Compound & Space group & Theory & Remark & min. optical phonon freq. at Γ (imag. as negative) [cm⁻¹] \\
\hline
CoAg$_5$ & P4/mmm & MACE-MPA-0 (machine-learned potential) & - & 51.22 \\
HgCdSTe & R3m & Stillinger-Weber (force field) & - & 55.76 \\
HfTa$_3$V$_4$ & Cmmm & MACE-MPA-0 (machine-learned potential) & - & 67.07 \\
FeIr$_2$Rh & I$\bar{4}$m2 & DFT (PBEsol) & - & 137.7 \\
Co$_2$NiPtAl$_4$ & Pmm2 & DFT (PBEsol) & - & 78.72 \\
Bi2Te3O10 & C2/c & MACE-MPA-0 (machine-learned potential) & doubtful: it relaxed to a cell whose proportions differ from the given one's by over 8% & 33.83 \\
AuPd$_2$CuSn$_2$ & P3m1 & DFT (PBEsol) & - & 41.14 \\
Ru4IrNiAl6 & P4mm & SevenNet-l3i5 (machine-learned potential) & - & 41.04 \\